We ran DFT (PBEsol) on the CdZn$_{2}$O$_{3}$(110) surface (I4/mmm) (t$_{film}$ = 4.5 Å) and found that its specific surface energy is 0.6 J m-2.
When the TiPt$_{2}$(010) surface (Immm) (t$_{film}$ = 11.3 Å) is calculated with DFT-LDA (remark: doubtful: it includes the strain energy of another functional's geometry), the specific surface energy is 3.1 J m-2.
We ran r2SCAN meta-GGA on the NbWMo$_{4}$(010) surface (Cmm2) (t$_{film}$ = 4.5 Å) and found that its calculated VBM–CBM gap is 0.0 eV.
We ran r2SCAN meta-GGA on the Mg$_{3}$PtAl$_{3}$Ge$_{2}$(10$\bar{1}$0) surface (P$\bar{6}$2m) (t$_{film}$ = 5.8 Å) and found that its avg. NN distance r$_{NN}$ is 2.607 angstrom, its vertical distance between the film's topmost and bottommost nuclei is 4.346 angstrom and its smallest interatomic separation is 2.527 angstrom.
We ran DFT (PBEsol) on As$_{\mathrm{Ge}}$ in Ni$_{5}$SnGe (P4/mmm) (site fraction 1/4) (remark: doubtful: the average over energy may be far from the value at the Fermi level itself, and can even change the other way) and found that its density of states within about 0.4 eV of the Fermi energy is 0.419 states/eV per atom.
When CuAuAgZn4 (P2/m) is calculated with WC, the density of states within about 0.4 eV of the Fermi energy is 0.251 states/eV per atom.
When BeHg4S5 (I-4) is calculated with DFT (PBEsol), the atomic volume is 23 Å³/atom.
We ran r2SCAN meta-GGA on the (110) surface of V2Pd3 (Cmcm) (8.9 Å film) (remark: doubtful: a missing or small moment may come from starting with too little spin, or none) and found that its specific surface energy is 2.2 J m-2.
When Pt$_{\mathrm{Ir}}$ in CrFe$_{4}$Ir (F$\bar{4}$3m) (site fraction 1/4) is calculated with MACE-MPA-0 (machine-learned potential), the substitution energy is -0.2 eV.
We ran DFT-LDA on NbTeS (P2/m) (remark: doubtful: it includes the strain energy of another functional's geometry) and found that its mixing energy relative to NbTe$_{2}$ and NbS$_{2}$ in the P$\bar{3}$m1 structure is -10.90 meV atom⁻¹.
When BaMg$_{6}$Ag$_{4}$ (P$\bar{6}$m2) is calculated with vdW-DF3-opt1 (remark: doubtful: it includes the strain energy of another functional's geometry), the formation energy per atom is -0.2 eV/atom.
We ran PET-OMat-S (machine-learned potential) on Ge$_{2}$Sb$_{2}$SeTe$_{4}$ (Cm) and found that its atomic volume is 31 Å³/atom.
When Sc$_{4}$PdIn$_{3}$ (P4/mmm) is calculated with HSE06 hybrid DFT, the density of states within about 0.2 eV of the Fermi energy is 0.481 states/eV per atom.
When CdHgTe$_{2}$ (P2$_{1}$/c) is calculated with HSE06+D3(BJ), the calculated VBM–CBM gap is 1.2 eV.
When PbSbO$_{2}$I (P2$_{1}$/m) is calculated with AM05 (remark: doubtful), the CBM effective mass is 0.59 m₀.
We ran r²SCAN+SOC on the ScHf$_{2}$N$_{3}$(10$\bar{1}$0) surface (P$\bar{3}$m1) (t$_{film}$ = 11.0 Å) (remark: doubtful: it includes the strain energy of another functional's geometry) and found that its specific surface energy is 3.1 J m-2.